HfO2 in Pca21, C on O's site next to F on O's site, charge 0, spin 1/2, on the O site with 3 Hf at a mean 2.10 Å and the O site with 4 Hf at a mean 2.18 Å, about C1 symmetry, nucleus: Hf with 6 O at 2.07 to 2.30 Å and 1 C at 2.23 Å, 2.23 Å from the atom with the most spin; PBEsol on HSE06 geometries (remark: this charge is never the stable one; the electron may be partly the host's own); site spin magnetisation (Voronoi-cell integration): 0.041 electrons